Computed values

| Crystal | Space group | Theory | Result |
|---|---|---|---|
| TlYbZnCl7 | P-1 | r²SCAN | energy above competing phases 30 meV/atom |
| Cu2Ga5O2N | Cc | r²SCAN | energy above competing phases 56 meV/atom; states at Fermi level 0.09 per eV per atom |
| monoclinic VCr2CoAs3 | C2/m | r2SCAN+rVV10 | energy above competing phases 89 meV/atom; cohesive energy 4.15 eV/atom; states at Fermi level 0.35 per eV per atom |
| monoclinic ScFe | C2/m | r²SCAN | energy above competing phases 33 meV/atom; states at Fermi level 0.56 per eV per atom |
| anatase-type ZrO2 | I41/amd | r²SCAN | energy above competing phases 48 meV/atom |
| tetragonal V7Mn5C4 | P4/mmm | r²SCAN | energy above competing phases 47 meV/atom; states at Fermi level 0.45 per eV per atom |
| monoclinic Ga7B3 | C2/m | r²SCAN | energy above competing phases 94 meV/atom; cohesive energy 3.75 eV/atom; states at Fermi level 0.18 per eV per atom |
| orthorhombic W3Be4B4 | Immm | r²SCAN | energy above competing phases 203 meV/atom; cohesive energy 5.90 eV/atom; states at Fermi level 0.27 per eV per atom |
| orthorhombic Ti2RhCu2Ge2Si2 | P212121 | r²SCAN | energy above competing phases 164 meV/atom; cohesive energy 4.79 eV/atom; states at Fermi level 0.46 per eV per atom |
| tetragonal Mn2Ni2SiSb | I-42d | r²SCAN | energy above competing phases 134 meV/atom; states at Fermi level 0.38 per eV per atom |
| orthorhombic IrTaO5 | Pmma | r2SCAN+rVV10 | energy above competing phases 45 meV/atom |
| orthorhombic Fe2V2O7 | Fdd2 | r2SCAN+U | energy above competing phases 39 meV/atom |